Simulation summary

r2SCAN run on orthorhombic HfZr3N (Pmn2_1) finished: net magnetization = 0.00 μB per atom
r2SCAN run on MnAs (P63/mmc), (10-11) surface finished: E_surf = 0.86 J/m^2
SCAN run on hexagonal Cr2C6SbTe2 (P-6m2) finished: volume = 17.9 Å³ per atom
r2SCAN+rVV10 run on triclinic In31MoSe40S8 (P1) (remark: the magnetic order is undecided) finished: maximum local magnetic moment = 1.97 μ_B, magnetization = 0.02 T, energy by which FM order is favored over the best competing order = 0.0 meV per magnetic atom
r2SCAN run on hexagonal Hf3AlB4 (P-6m2) finished: bulk modulus = 190 GPa
r2SCAN run on SrCa(O2)2 (C2) finished: E_f = -2.12 eV per atom
derived from a search for surface states (r2SCAN+rVV10) run on monoclinic CdZnBe2Te4 (Pc) (remark: may differ on a face or cut of like energy) finished: surface band gap as a percentage of the bulk gap at the semi-local level = 99 %
r2SCAN run on monoclinic Ca2Fe2N3 (C2/m) finished: maximum local magnetic moment = 2.84 μ_B, magnetization = 0.00 T, energy by which FM order is favored over the best competing order = -519 meV per magnetic atom